First-principles data

SevenNet-l3i5 (machine-learned potential) gives InGa2AlO6 (R-3) an enthalpy of formation of -1.98 eV per atom.

HSEsol gives Cd2HgZn2S5 (Cm) a calculated minimum vertical band gap of 1.826 eV.

PET-MAD-S 1.6 (machine-learned potential) predicts that Al5PAsSb3 (Imm2) has an incompressibility of 59 GPa.

r²SCAN gives Pd2AsTe (P21/c) a cell length a of 8.255 angstrom, a lattice parameter b of 6.547 angstrom, a c-axis lattice parameter of 5.883 angstrom, a ρ_calc of 8.746 g/cm³, a mean nearest-neighbor separation of 2.573 angstrom and an angle β between the conventional lattice vectors a and c of 97.17 deg.

HSE06 predicts that TaSnPtS6 (Cm) has a calculated band gap Eg of 0.00 eV.

PBEsol predicts that a thin film exposing the (100) face of YZrGe (thickness ≈ 8 Å, indices referred to the ordered cell) has a work function of 3.41 eV.

r²SCAN gives Pb3CdSeTe3 (Amm2) a calculated largest spacing between adjacent energy levels near the Fermi level of 0.286 eV and a calculated HOMO-LUMO gap of 0.286 eV.

r²SCAN gives Cd2Zn3S4Se (100) (Imm2) (film thickness 5.9 Å) a valence band maximum below the vacuum level of 5.96 eV.

optB86b-vdW gives WTiSiGe3 (100) (C2) (film thickness 10.5 Å) an electronic density of states near the Fermi level (within about 0.2 eV) of 0.506 states/eV per atom.

r2SCAN-L predicts that a cadmium-on-manganese substitution in Heusler MnCo2Si (Fm-3m) (Cd doping level: 25%) has an electronic density of states near the Fermi level (within about 0.4 eV) of 0.373 states/eV per atom, a spin polarisation of the electronic states near the Fermi level of 67.89 %, a total magnetic moment per cell of 15 μ_B and a maximum atom-resolved spin moment of 2.878 μ_B.

HSE06 gives a (11-20) film of Zr2InN (about 10 Å thick (on the ordered crystal's own axes)) a work function of 3.29 eV.

HSE12s predicts that a neutral Au-on-In antisite in CrAu6In (P4/mmm) (32-atom cell) (remark: not the ground state) has an electronic density of states near the Fermi level (within about 0.4 eV) of 0.285 states/eV per atom, a spin polarisation of the electronic states near the Fermi level of 1.05 %, a total magnetic moment per cell of 18.25 μ_B and a maximum atom-resolved spin moment of 4.253 μ_B.